Calculated properties

Within DFT-r2SCAN, Ga₂Mn (P4/mmm, no. 123) is found to have an elongation of the equilibrium crystal shape of 1.1, a flatness of the crystal's equilibrium form of 1, a Wulff area fraction of the main facet family of 31 %, a weighted surface energy γ̄ (Wulff shape) of 1.267 J/m^2, a formation energy of a 5-nanometer particle of 0.000 eV atom⁻¹ and a Wulff shape sphericity Ψ of 0.95.
Within r2SCAN+rVV10, Rb3Cu8Se6 (C2/m) is found to have an elongation of the equilibrium crystal shape of 1, a flatness of the crystal's equilibrium form of 1.238, a Wulff area fraction of the main facet family of 22 %, a weighted surface energy γ̄ (Wulff shape) of 0.44 J/m^2, a formation energy of a 5-nanometer particle of -0.481 eV atom⁻¹ and a Wulff shape sphericity Ψ of 0.92.
Within r2SCAN+rVV10, BaCs₂P₂O₆ (R3̄m, no. 166) is found to have an elongation of the equilibrium crystal shape of 1.11, a flatness of the crystal's equilibrium form of 1, a Wulff area fraction of the main facet family of 61 %, a weighted surface energy γ̄ (Wulff shape) of 0.64 J/m^2, a formation energy of a 5-nanometer particle of -2.565 eV atom⁻¹ and a Wulff shape sphericity Ψ of 0.91.
Mo₅Ta (C2/m, no. 12) was studied in DFT-r2SCAN, where its elongation of the equilibrium crystal shape equals 1.01, its flatness of the crystal's equilibrium form equals 1, its Wulff area fraction of the main facet family equals 19 %, its weighted surface energy γ̄ (Wulff shape) equals 3.15 J/m^2, its formation energy of a 5-nanometer particle equals 0.301 eV atom⁻¹ and its Wulff shape sphericity Ψ equals 0.96.
Within r2SCAN+rVV10, CsIr2In9 (P6/mmm) is found to have an elongation of the equilibrium crystal shape of 1, a flatness of the crystal's equilibrium form of 1.1, a Wulff area fraction of the main facet family of 37 %, a weighted surface energy γ̄ (Wulff shape) of 0.92 J/m^2, a formation energy of a 5-nanometer particle of -0.136 eV atom⁻¹ and a Wulff shape sphericity Ψ of 0.97.
Within r2SCAN+rVV10, SrZnIn2Sn (I4mm) is found to have an elongation of the equilibrium crystal shape of 1.18, a flatness of the crystal's equilibrium form of 1, a weighted surface energy γ̄ (Wulff shape) of 0.663 J/m^2, a formation energy of a 5-nanometer particle of -0.269 eV atom⁻¹ and a Wulff shape sphericity Ψ of 0.93.
Within r2SCAN+rVV10, tetragonal SiS₂ (I4̄2d, no. 122) (remark: with most of the surface rearranged) is found to have an elongation of the equilibrium crystal shape of 1.14, a flatness of the crystal's equilibrium form of 1, a Wulff area fraction of the main facet family of 54 %, a weighted surface energy γ̄ (Wulff shape) of 0.821 J/m^2, a formation energy of a 5-nanometer particle of -0.605 eV atom⁻¹ and a Wulff shape sphericity Ψ of 0.94.
NbMg₂N₃ (C2/c, no. 15) was studied in DFT-r2SCAN, where its elongation of the equilibrium crystal shape equals 1.06, its flatness of the crystal's equilibrium form equals 1.43, its Wulff area fraction of the main facet family equals 35 %, its weighted surface energy γ̄ (Wulff shape) equals 1.38 J/m^2, its formation energy of a 5-nanometer particle equals -1.097 eV atom⁻¹ and its Wulff shape sphericity Ψ equals 0.873.
Th2Ir4Ga3 (Cmce) was studied in DFT-r2SCAN, where its elongation of the equilibrium crystal shape equals 1.1, its flatness of the crystal's equilibrium form equals 1.03, its Wulff area fraction of the main facet family equals 25 %, its weighted surface energy γ̄ (Wulff shape) equals 1.573 J/m^2, its formation energy of a 5-nanometer particle equals -0.655 eV atom⁻¹ and its Wulff shape sphericity Ψ equals 0.97.
Within DFT-r2SCAN, NbTi₇N₈ (Fm3̄m, no. 225) is found to have an elongation of the equilibrium crystal shape of 1, a flatness of the crystal's equilibrium form of 1, a weighted surface energy γ̄ (Wulff shape) of 1.486 J/m^2 and a formation energy of a 5-nanometer particle of -1.707 eV atom⁻¹.
RbGe₃As₃ (Pnma, no. 62) was studied in r2SCAN+rVV10, where its elongation of the equilibrium crystal shape equals 1.019, its flatness of the crystal's equilibrium form equals 1.68, its Wulff area fraction of the main facet family equals 29 %, its weighted surface energy γ̄ (Wulff shape) equals 0.53 J/m^2, its formation energy of a 5-nanometer particle equals -0.141 eV atom⁻¹ and its Wulff shape sphericity Ψ equals 0.89.
Within r2SCAN+rVV10, Sr3Bi2O (Cmcm) is found to have an elongation of the equilibrium crystal shape of 1.02, a flatness of the crystal's equilibrium form of 1.19, a Wulff area fraction of the main facet family of 21 %, a weighted surface energy γ̄ (Wulff shape) of 0.669 J/m^2, a formation energy of a 5-nanometer particle of -1.502 eV atom⁻¹ and a Wulff shape sphericity Ψ of 0.95.